Simulation summary

[BEEF-vdW] CoNiIn12 in I4/mmm, tetragonal: DOS within ~0.4 eV of EF = 0.554 states/eV per atom
[GGA-PBEsol] NiAl2, (100) thin film, about 13 Å thick ({111} on the underlying cubic axes), with In for the outermost Al (remark: doubtful: the cells may differ in a second way, such as a distortion that only some of them made, so their differences needn't come from the stated change): E_vac − EF = 4.09 eV